DFT results

With r2SCAN meta-GGA, we obtain for D022 NbAl$_{3}$ [No. 139] a volume per atom of 15.8 Å3/atom.

With r2SCAN meta-GGA, we obtain for Sc$_{5}$HfN$_{6}$ [No. 12] a magnetic moment per atom of 0.00 μB per atom.

Calculations on Fm-3m Au(111) on R-3c LaAlO3(11-20) with r²SCAN+rVV10 yield a shortest interatomic distance across the interface of 2.33 angstrom and a potential step due to the interface dipole of 0.916 eV.

In experiments on the interface of Si with CdSe, the valence band offset is 1.2 eV (in size, amorphous Si on cleaved CdSe, staggered gaps, photoemission) and the conduction band offset is 0.57 eV (in size, amorphous Si on cleaved CdSe, staggered gaps, photoemission). Calculations on the cubic CdSe(110)/cubic Si(110) interface, fit 2 with r²SCAN+rVV10 with HSE06 band edges yield a VBM of CdSe relative to Si of -1.28 eV and a CBM of CdSe relative to Si of -1.01 eV.

With r²SCAN+rVV10 with HSE06 band edges, we obtain for inverse perovskite Ti$_{3}$InN(100) deposited on cubic GeTe(100), fit 3 (remark: this method failed a lab check: a barrier's change between two metals on one substrate) an E$_{c}$ − E$_{F}$ at the interface of 0.211 eV and an E$_{F}$ − E$_{v}$ at the interface of 0.0703 eV.

Calculations on Pd(111) on ZrO2(110) (polar orthorhombic hafnia structure) with r²SCAN+rVV10 with HSE06 band edges yield an E$_{c}$ − E$_{F}$ at the interface of 2.85 eV.

Calculations on Ru on CdTe(001) with r2SCAN meta-GGA yield an interfacial energy of 1.83 J/m².

Calculations on the cubic CuCl(110)/tetragonal AgLaOS(001) interface with r²SCAN+rVV10 with HSE06 band edges yield a VBM of CuCl relative to AgLaOS of -0.635 eV and a CBM of CuCl relative to AgLaOS of -0.665 eV.

Calculations on F-43m BN(110) on P63mc GaN(11-20) with r²SCAN+rVV10 yield an interfacial work of separation of 0.844 J/m², a shortest interatomic distance across the interface of 1.56 angstrom and a potential step due to the interface dipole of 0.513 eV.

With r²SCAN+rVV10 with HSE06 band edges, we obtain for orthorhombic perovskite SrNbO$_{3}$(100) deposited on rhombohedral RbLaSe$_{2}$(10$\bar{1}$4) (remark: this method failed a lab check: a barrier's change between two metals on one substrate) an E$_{c}$ − E$_{F}$ at the interface of 0.349 eV and an E$_{F}$ − E$_{v}$ at the interface of 2.52 eV.

Calculations on Hf$_{3}$Ni in contact with HfO$_{2}$ with r2SCAN meta-GGA (remark: a learned potential made the glass; this method failed a lab check: effective work function on HfO₂) yield an effective gate work function φ$_{m}$,eff of 3.48 eV.

Calculations on P63/mmc Ta2GaC(0001) on F-43m CdTe(110) with r²SCAN+rVV10 yield a shortest interatomic distance across the interface of 2.72 angstrom and a potential step due to the interface dipole of 1.10 eV.

Calculations on the 2D heterostructure ZrS$_{3}$/MoS$_{2}$ with r²SCAN+rVV10 with HSE06 band edges yield a CBM of ZrS$_{3}$ relative to MoS$_{2}$ of -0.435 eV.

With r2SCAN meta-GGA, we obtain for Zr$_{2}$Ga$_{3}$ [No. 43] a calculated band gap of 0.00 eV.

With r²SCAN+rVV10 with HSE06 band edges, we obtain for P63mc CdSe(11-20) on Pm-3m K3AuO(110), fit 2 a VBM of CdSe relative to K$_{3}$AuO of -1.09 eV and a CBM of CdSe relative to K$_{3}$AuO of -1.04 eV.

With HSE06+SOC, we obtain for Ge/In0.25Al0.75P on Ge(110) (remark: this method failed a lab check: barrier for electrons) a CBM of In$_{0.25}$Al$_{0.75}$P relative to Ge of -0.0467 eV.